AB-type thermal ALD of Rh on Rh(111) (A = [RhCl(CO)2]2, B = H2O), doses: 10 Pa for 2 s then 100 Pa for 10 s, with 5 s purges / a mean-field microkinetic model on RPBE//rev-vdW-DF2 (worse than guessing on published processes) (remark: this model missed its lab check; the model has no sink for the precursor's carbon, so any that stays limits growth; unlimited, CVD-like growth from an endless supply of gas) / net Rh growth per cycle (200 °C): 6.5 atoms/nm² / net Rh growth per cycle (300 °C): 540 atoms/nm²
amorphous In-Ga oxide (In:Ga = 1:5), O atom (bonded to 3 Ga at 1.81 to 1.98 Å), defect-free, quenched sample 6 / r2SCAN with semicore states (remark: such values missed their lab check; a learned potential made the glass) / quadrupole coupling C_Q of ¹⁷O: 4.75 MHz
Na interstitial in a-GeSe, EF = E_CBM − Eg/2 / PBEsol on r2SCAN geometries (remark: not checked against measurements; a learned potential made the glass) / most stable charge state: 1 e
Be-doped Si3Ge (P-4m2, 6.25% of Ge sites substituted, 7.5×10²⁰ cm⁻³), ordered-alloy model without spin-orbit coupling, periodic arrangement of neutral dopant atoms, undoped bulk r2SCAN cell dimensions / r2SCAN (remark: not checked against measurements) / Fermi level below the valence band edge (undoped host with as many holes in rigid bands): 0.430 eV / density of states at the Fermi level (undoped host with as many holes in rigid bands): 5.9e+21 per eV per cm³
Mo (space group Im-3m), Ru_Mo-H_i pair, 108-site supercell, pair separation 4.76 Å, 1 common host neighbor, H coordinated by 4 Mo / r2SCAN (remark: not checked against measurements) / binding energy (positive if they attract): 0.021 eV
aqueous cleavage of the Ti-N bond of Ti(NH2)3-NHTi(NH2)3 (a cluster model of a nitrogen-rich nitride of Ti) by HO2⁻ (keeping its O-O bond), 3 additional explicit water molecules, 1 M etchant, pathway in which the metal first binds the incoming group / ωB97M-V/SMD//B3LYP-D4 (remark: this method missed its lab check; includes the metal's uptake of water; the metal may hold too few waters; forms with a further bridge, which can be much lower, were left out) / electronic energy of the third intermediate relative to the separated reactants (with the bond whole and a new group other than water on the metal): -461.4 kJ/mol / electronic energy of the fourth intermediate relative to the separated reactants (with the bond whole and a new group other than water on the metal): -533.8 kJ/mol / electronic energy of the fourth transition state relative to the separated reactants (Ti-N breaks): -482.5 kJ/mol / electronic energy of the product complex relative to the separated reactants: -512.3 kJ/mol
ZrHfO4 (space group Pc), Co-for-Hf substitution (CoHf), ferroelectric orthorhombic phase with alternating (001) planes of Hf and Zr, q = 0, S = 5/2, near-C1 symmetry / HSE06 (remark: a lower, rearranged state exists) / net spin on all the Co atoms: 3.21 electrons / net spin on all the Hf atoms: 0.00 electrons / net spin on all the O atoms: 1.79 electrons / net spin on all the Zr atoms: 0.00 electrons
second intermediate in the aqueous cleavage of the Si-N bond of Si(NH2)2(OH)-NHSiH3 (a cluster model of silicon nitride) by HF with acetic acid, 3 further explicit waters, etchant at 1 mol/L, its parts already together, associative path; at this point: adduct / ωB97M-V/SMD//B3LYP-D4 / Si-F Wiberg bond order (new bond): 0.47
amorphous In-Ga-Zn oxide (In:Ga:Zn = 1:4:1), O atom (neighbours Ga at 1.91 Å (which has 4 O), Zn at 1.98 Å (4 O), In at 2.12 Å (6 O), In at 2.24 Å (5 O)), defect-free, quenched sample 7 / r2SCAN (remark: not checked against measurements; a learned potential made the glass) / initial-state O 1s binding-energy shift (relative to its element's mean in the defect-free film): 0.53 eV
ZnGaInO4 (space group P2/m), vacancy–Zn complex (VGa–ZnGa), ordered cation arrangement, net magnetization 2 μB (q = 0), 1 μB (q = -1) / HSE06 + one-dimensional multiphonon theory (remark: the carrier changes its orbital on the way; one vibration describes it poorly; from an extrapolated curve; such values missed their lab check badly, and real capture can be far faster) / direct multiphonon capture cross-section at 300 K (hole capture at charge -1): 1.6e-14 cm² / direct multiphonon capture cross-section at 150 K (hole capture at charge -1): 3.1e-14 cm² / direct multiphonon capture cross-section at 450 K (hole capture at charge -1): 1.1e-14 cm² / direct multiphonon capture coefficient at 300 K (hole capture at charge -1): 1.3e-07 cm³/s / activation energy of the capture cross-section near 300 K (hole capture at charge -1): -0.03 eV
C diffusion along the coincidence interface of Ru(0001) with Ta-terminated WC-type TaN(0001), 16:13 supercell match, relative rotation 13.9°, with the strain (2.2% and 2.2%) applied to TaN / RPBE (remark: the same calculation in r2SCAN missed its lab check; an idealized interface; metastable, as the host can rebuild around the defect) / energy of the substitutional C above the most stable state of C there: 2.63 eV
near-interface V_Ga for SiO2 on polar-face Al0.25Ga0.75N, 0.8 Å into the Al0.25Ga0.75N from interface 1, the metal face, (0001), of Al0.25Ga0.75N against SiO2, at a site bonded to 3 N + 1 O / HSE06 (remark: one site in one model; includes a wider rearrangement of the stack; this method missed its lab check; includes rebonding) / mass-weighted displacement ΔQ between the charge states (+1/-2): 24.6 amu^½ Å
gaseous TiF4(C2H4), name: (ethylene)tetrafluorotitanium / G0W0@ωB97X-D3(BJ)//ωB97X-D3(BJ) (remark: not checked against measurements) / binding energy of occupied level 13 (counted from the highest, with levels of like energy grouped): 36.3 eV
amorphous La2Si2O7 network, one triplet O2 molecule, one amorphous cell, at the diffusion path's bottleneck, nearest atom 1.36 Å from its center in the gas-free matrix, minimum penetrant–matrix distance O–O 2.51 Å / r2SCAN on r2SCAN+rVV10 geometries (remark: not checked against measurements; a learned potential made the glass; bonds of the glass change; the search can miss sites where the gas takes an electron or reacts; a lower path may be missing) / barrier to permeation (highest point of the easiest path through the glass, relative to the free gas): 2.59 eV / barrier to diffusion (highest point of the easiest path through the glass, relative to the lowest site): 2.42 eV
Ta2N (space group P-31m), vacancy-assisted Sb migration, substitutional on the Ta site, paired with V_Ta / r2SCAN (remark: not checked against measurements; the host rearranges differently round the pair and the lone vacancy) / solute-vacancy binding energy (positive if they attract): 1.52 eV
β-Si3N4 (0001) facet functionalized with NH2 at 6.0/nm² and NH at 6.0/nm², surface N atom (bonded to 2 H and Si, and to Ni of the adsorbate; donating an H bond to N; level with the adsorbate-free surface's top heavy atom) beside the adsorbed product of the step Ni(CO)4 → Ni(CO)3* + CO, coverage = 0.67/nm2 / r2SCAN on r2SCAN+rVV10 geometries (remark: the product may have lower forms) / Bader charge of N (ground state): -1.57 e / Bader charge of N (with the core hole, counting its charge): -1.44 e
splitting of surface-bound WF6 into adsorbed WF5 and one fluorine adatom on the silicon-terminated (112) face of tetragonal WSi2 precovered with 18.5 tungsten atoms per square nanometer, periodic surface cell of 1.24 square nanometres / optB88-vdW//rev-vdW-DF2 (remark: the same calculation in rev-vdW-DF2 missed its lab check on clean surfaces' barriers; the layer is metastable; only an estimate, as no saddle converged; it binds differently on the clean surface; the clean surface's value is doubtful) / energy of the transition state less that on the clean surface, both relative to the gas: -3.63 eV
α-Al2O3(1-102) (initially bare) at a coverage of 1.6 HBr/nm², in-plane supercell area: 1.22 nm2 / r2SCAN+rVV10 (remark: from a provisional projection) / mean H-O ICOHP (added H bonded to 1 O): -8.54 eV / mean H-O bond order ICOBI (added H bonded to 1 O): 0.69
gas–solid reaction WF6(g) + 2 NH3(g) -> W(s) + N2(g) + 6 HF(g) / optB88-vdW//rev-vdW-DF2 (remark: this method missed its lab check, putting depositions too far uphill) / electronic reaction energy: 4.78 eV / reaction free energy with each gas at 1 bar (200 °C): 1.87 eV / reaction free energy with each gas at 1 bar (300 °C): 1.32 eV / reaction free energy with each gas at 1 bar (400 °C): 0.76 eV
hexagonal SiC (4H, P6₃mc) containing 3.8×10²⁰ Bi atoms/cm³ in place of 0.781% of the Si atoms, periodic supercell, dopant charge state q = 0, k site next to 4 C, undoped r2SCAN cell parameters, site point group 3m, SOC not included / r2SCAN (remark: not checked against measurements; another form is close in energy, and other methods may prefer it) / calculated change in the band gap on doping (between the host-like band edges): -0.001 eV
Janus monolayer Ge2STe of SnS type with Ge–S in the top sublayer and Ge–Te in the bottom sublayer, structure relaxed starting from a polar configuration / r2SCAN (remark: not checked against measurements; the polarization's branch is taken from another method; another form is lower than the polar one) / in-plane 2D polarization: 490 pC/m / effective charge of a metal atom over its polar displacement: 4.5 e
fluorinated wurtzite ZnO(10-10) with 11.9 F per nm², surface O atom (bonded to 2 Zn, and to Ti of the adsorbate; 1.6 Å below the adsorbate-free surface's top heavy atom) beside reacted TiCl4 (split into Cl3Ti (on F, O and Zn) and Cl (on Zn)), coverage = 0.75/nm2 / r2SCAN ΔSCF on r2SCAN+rVV10 geometries (remark: its lab check passed, but had no case like this; the surface is metastable, as it has a lower form; other products may be lower) / core-level O 1s binding energy (from the vacuum level of the adsorbate-free surface, calibrated to one measured line): 537.88 eV / core-level O 1s binding-energy shift (relative to the substrate's own line): 0.71 eV / initial-state part of the O 1s shift (relative to the substrate's own line): 0.70 eV / final-state (screening) part of the O 1s shift (relative to the substrate's own line): 0.01 eV
(-111) surface of monoclinic HfO2, originally clean, then Br-substituted (O replaced by 2 Br, 3.1 per nm²), recoil ejection of HfBr from the surface, collective outward surface-normal recoil of 27.44 eV on HfBr with its co-shared ligands, 4 Hf-O, 1 Hf-Br and 1 Br-Hf substrate bonds, Hf 2.50 Å below the highest atom, 1.31 nm² cell, 0 K, one trajectory, ejecta = kicked atoms and ligands that came along, less those that separated / r2SCAN molecular dynamics / greatest force pulling the departing fragment back: 6.57 eV/Å / rise of the departing fragment at the greatest force: 0.84 Å
Ir(111)-(2×2)-O (θ = 1/4, fcc sites), C atom (in C7H9; bonded to H and 2 C, and to Ir of the surface; one of 2 alike) of the adsorbed product of the step Ru(EtCp)2 → Ru(EtCp)* + EtCp*, coverage = 0.98/nm2 / RPBE ΔSCF on r2SCAN+rVV10 geometries (remark: its lab check passed, but had no case like this; the product may have lower forms) / core-level C 1s binding energy (from the Fermi level, calibrated to one measured line): 283.71 eV